Calculated properties

borophosphosilicate glass with a 3:2:14 molar ratio of boron to phosphorus to silicon (model composition Si28B6P4O75), reaction Si-O + H2 → Si-H + H-O of one molecule with one Si-O bond, at the bond with the lowest transition state found by r2SCAN+rVV10 (remark: barely checked against measurements; the glass is a bond-switching model; probably about 0.2 eV too low, to judge by coupled cluster on molecules; a higher saddle may lie on the way) -> ΔE‡ relative to the molecule's lowest minimum beside the bond 1.53 eV
clean Co(0001), reaction Ru(EtCp)(NC4H4) → Ru(EtCp)* + NC4H4* (Ru(EtCp)(NC4H4) = (ethylcyclopentadienyl)(pyrrolyl)ruthenium), 0.84 nm² cell by r2SCAN+rVV10 (remark: this method missed its lab check on barriers; crowded by its periodic images; from a constrained structure, not a true saddle; the adsorbed molecule has a nearly broken bond) -> energy barrier with respect to the adsorbed state 0.81 eV
amorphous SiO2 with 4.1 OH per nm², reaction O-H* + SiMe2Cl2 → O-SiMe2Cl* + HCl (SiMe2Cl2 = dichlorodimethylsilane), 1.45 nm² cell by r2SCAN+rVV10 (remark: this method missed its lab check on barriers; one patch of a glass that a learned potential made; the adsorbed and transition states count from slightly different forms of the surface; the reference surface relaxed to a lower form; the slab has a lower form) -> energy barrier with respect to the adsorbed state 0.99 eV
AlN(0001) with three NH2 and one NH3 per four surface Al atoms, reaction NH2* + EtOH → OEt* + NH3 (EtOH = ethanol), 1.00 nm² cell by r2SCAN+rVV10 (remark: this method missed its lab check on barriers; an unconfirmed saddle; the polar slab has an unscreened field) -> energy barrier with respect to the adsorbed state 2.75 eV, ΔE_TS (vs. separated reactants) 2.27 eV
clean GaAs (110), reaction AsH3(g) → AsH2* + H* (dissociative adsorption; AsH2 goes to the Ga atom and H to the As atom) at two bonded surface atoms (bare Ga and bare As), 1.35 nm² cell by HSE06-D3(BJ)//r2SCAN+rVV10 (remark: r2SCAN+rVV10 missed its lab check on barriers) -> activation energy with respect to the adsorbed reactant 1.25 eV, relative energy of the transition state (zero = separated reactants) 0.41 eV, barrier for the reverse reaction 1.32 eV
bare α-Al2O3(0001), reaction SiMe3(NMe2) → SiMe3* + NMe2* (dissociative adsorption), 1.37 nm² cell by r2SCAN+rVV10 (remark: this method missed its lab check on barriers) -> activation energy with respect to the adsorbed reactant 1.76 eV, relative energy of the transition state (zero = separated reactants) -0.60 eV, barrier for the reverse reaction 0.76 eV
H-covered Si(110), reaction Si2H6(g) + H* → SiH3* + SiH4(g) (exchange with a surface group; the molecule's Si atom gives one of its own H atoms to the leaving group, and takes the surface's) at a surface Si atom, 1.25 nm² cell by ωB97M-V//r2SCAN+rVV10 (remark: not checked against measurements) -> activation energy with respect to the adsorbed reactant 1.84 eV, relative energy of the transition state (zero = separated reactants) 1.56 eV, reverse activation energy from the adsorbed products 2.01 eV, energetic span δE, max(E_j − E_i) with state j after state i, desorption included 1.84 eV
a-HfO2 (6.7 OH/nm²), reaction O-H* + Ru(chd)(CO)3 → O-Ru(CO)3(chd·H)* (Ru(chd)(CO)3 = tricarbonyl(1,3-cyclohexadiene)ruthenium), 1.19 nm² cell by ωB97M-V//r2SCAN+rVV10 (remark: r2SCAN+rVV10 missed its lab check on barriers; a lower path may exist; one patch of a glass that a learned potential made) -> energy barrier with respect to the adsorbed state 2.38 eV, ΔE_TS (vs. separated reactants) 1.25 eV
bare TiN(100), reaction MoOF4 → MoOF3* + F*, 1.16 nm² cell by optB88-vdW//r2SCAN+rVV10 (remark: r2SCAN+rVV10 missed its lab check on barriers) -> energy barrier with respect to the adsorbed state 0.93 eV, ΔE_TS (vs. separated reactants) -3.55 eV
H-terminated Ge(111) (one H per surface Ge atom), etch step (*Ge)GeF3 + HF(g) → *GeH + GeF4(g) (HF breaking the last Ge-Ge back bond; once the site has reacted with 2 HF), 1.25 nm² cell by HSE06-D3(BJ)//r2SCAN+rVV10 with a ωB97M-V cluster correction (remark: r2SCAN+rVV10 missed its lab check on barriers; a barrierless path may exist; other bonds change too) -> reaction barrier measured from the adsorbed initial state 2.35 eV, transition state energy E_TS referenced to the free reactants 1.99 eV
F-terminated Si0.5Ge0.5(100)-(2×1) with one F per dimer atom, etch step (*Ge)2(*GeF)SiF + HF(g) → (*Ge)(*GeF)SiF2 + *GeH (HF breaking the Si-Ge back bond), at the Si that starts bonded to F at 1.59, Ge at 2.38, Ge at 2.38 and Ge at 2.46 Å, whose 2.38 Å bond breaks, 1.22 nm² cell by r2SCAN+rVV10 (remark: this method missed its lab check on barriers; one random arrangement of the alloy) -> reaction barrier measured from the adsorbed initial state 1.54 eV, transition state energy E_TS referenced to the free reactants 0.95 eV, reverse activation barrier 1.74 eV
amorphous TiO2 with 4.1 OH per nm², reaction O-H* + Mo(PhEt)2 → O-Mo(PhEt)(PhEt·H)* (Mo(PhEt)2 = bis(ethylbenzene)molybdenum), 1.46 nm² cell by r2SCAN+rVV10 (remark: this method missed its lab check on barriers; a lower path may exist; a spin crossing wasn't calculated; a structure isn't fully relaxed; an electron probably moves on adsorption; its electronic state is in doubt; one patch of a glass that a learned potential made; the adsorbed molecule is an ion; the path was followed in a higher electronic state) -> energy barrier with respect to the adsorbed state 1.55 eV
clean Si(001)-2×1 having a lone arsenic atom in the subsurface position just under the site, reaction GeH4(g) → GeH3* + H* (dissociative adsorption) at the two atoms of one dimer (bare Si and bare Si), 2.36 nm² cell by r2SCAN+rVV10 (remark: this method missed its lab check on barriers) -> activation energy with respect to the adsorbed reactant 0.42 eV, relative energy of the transition state (zero = separated reactants) -0.01 eV, barrier for the reverse reaction 2.21 eV, energetic span of the reaction path (largest rise from any state to a later one) 0.42 eV
β-Si3N4(0001) surface with 6.0 NH2/nm² and 6.0 NH/nm², reaction Hf-N-H* + BCl3 → Hf-N-BCl2* + HCl (next cycle's ligand exchange; following N-H* + HfCl4 → N-HfCl3* + HCl and then N-HfCl3* + NH3 → N-HfCl2(NH2)* + HCl and then N-HfCl2(NH2)* + NH3 → N-HfCl(NH2)2* + HCl and then N-HfCl(NH2)2* + NH3 → N-Hf(NH2)3* + HCl; the grafted Hf is bonded to one N and two NH2 of the surface), 1.50 nm² cell by ωB97M-V//r2SCAN+rVV10 (remark: r2SCAN+rVV10 missed its lab check on barriers) -> E_a (relative to an intermediate) 0.81 eV, relative energy of the transition state (zero = separated reactants) -1.82 eV, reverse activation energy from an intermediate 1.24 eV, energetic span δE, max(E_j − E_i) with state j after state i, desorption included 1.28 eV
bare W(110), reaction C4H7O* + H2 → butanal + H* at a full inhibitor layer of butanal (bound by butanal → C4H7O* + ½ H2; 4.0 per nm²), 1.48 nm² cell by optB88-vdW//r2SCAN+rVV10 (remark: r2SCAN+rVV10 missed its lab check on layers' densities and losses; a lower path may exist; the saddle may be that of another motion) -> energy barrier with respect to the adsorbed state 1.15 eV, ΔE_TS (vs. separated reactants) 1.08 eV
a-Ta2O5 (4.7 OH/nm²), reaction Mo(C6H6)2 → Mo(C6H6)* + C6H6, 1.27 nm² cell by rev-vdW-DF2//r2SCAN+rVV10 (remark: r2SCAN+rVV10 missed its lab check on barriers; a lower path may exist; a structure isn't fully relaxed; one patch of a glass that a learned potential made; the products lie above the transition state; the slab has a lower form) -> energy barrier with respect to the adsorbed state 1.73 eV, ΔE_TS (vs. separated reactants) 0.75 eV
bare Mo(110), reaction [C4H4N]* + MoO2Cl2 → Cl* + [C4H4N]MoO2Cl* at a full inhibitor layer of pyrrole (bound by pyrrole → C4H4N* + ½ H2; 4.6 per nm²), 1.54 nm² cell by rev-vdW-DF2//r2SCAN+rVV10 (remark: not checked against measurements; from a constrained structure, not a true saddle; the adsorbed precursor is ionized, so this holds only at about one per cell) -> energy barrier with respect to the adsorbed state 0.88 eV
amorphous Ga2O3, reaction Ga-O + H2O → Ga-OH + H-O of one molecule with one Ga-O bond, at one 1.79 Å bond picked for a low product, with the attacked Ga bonded to 4 O, and the leaving O to 2 Ga at an angle of 103° to the bond by r2SCAN on r2SCAN+rVV10 geometries (remark: barely checked against measurements; a learned potential made the glass; other bonds change too; probably about 0.2 eV too low, to judge by coupled cluster on molecules; the search is unsure in glasses with a metal; includes the molecule's move from another atom, where it may react more easily; the attacked bond doesn't fully break) -> ΔE‡ relative to the molecule's lowest minimum beside the bond 0.62 eV
amorphous silicon oxycarbide with 9% C and no H (modelled as Si42C10O64), reaction Si-O + HCl → Si-Cl + H-O of one molecule with one Si-O bond, at the bond with the lowest transition state found by rev-vdW-DF2 on r2SCAN+rVV10 geometries (remark: barely checked against measurements; the glass is a bond-switching model; probably about 0.2 eV too low, to judge by coupled cluster on molecules) -> ΔE‡ relative to the molecule's lowest minimum beside the bond 0.62 eV
clean Cu(111), reaction MeSH → CH3S* + H* (by C-H scission; MeSH = methanethiol), 0.88 nm² cell by RPBE//r2SCAN+rVV10 (remark: r2SCAN+rVV10 missed its lab check on barriers) -> energy barrier with respect to the adsorbed state 1.73 eV, ΔE_TS (vs. separated reactants) 1.72 eV
GaN(0001) with adsorbed H, reaction Mg(C5H5)2(g) + H* → MgC5H5* + C5H6(g) (exchange with a surface group; the molecule's C atom bonds to the surface group's H atom, and the rest of the molecule stays on the surface) at a surface Ga atom, H on three top atoms in four, 1.05 nm² cell by RPBE//r2SCAN+rVV10 (remark: not checked against measurements; crowded by its periodic images; other bonds change too) -> activation energy with respect to the adsorbed reactant 1.36 eV, relative energy of the transition state (zero = separated reactants) 1.81 eV, reverse barrier (from the adsorbed state) 0.32 eV
a-Hf2Si2O5N2, reaction Hf-N + NH3 → Hf-NH2 + H-N of one molecule with one Hf-N bond, at one 2 Å bond picked as typical, with the attacked Hf bonded to 5 O and 1 N, and the leaving N to 2 Si and 1 Hf at angles of 100° and 139° to the bond by rev-vdW-DF2 on r2SCAN+rVV10 geometries (remark: barely checked against measurements; a learned potential made the glass; other bonds change too; probably about 0.2 eV too low, to judge by coupled cluster on molecules; the search is unsure in glasses with a metal; includes the molecule's move from another atom, where it may react more easily; the attacked bond doesn't fully break; a higher saddle may lie on the way) -> ΔE‡ relative to the molecule's lowest minimum beside the bond 1.39 eV
clean Ru(0001), reaction Si(nBu)(OH)3 → C4H11O3Si* + H* (by O-H scission; Si(nBu)(OH)3 = butyltrihydroxysilane), 1.01 nm² cell by RPBE//r2SCAN+rVV10 (remark: r2SCAN+rVV10 missed its lab check on barriers) -> energy barrier with respect to the adsorbed state 0.81 eV, ΔE_TS (vs. separated reactants) 1.05 eV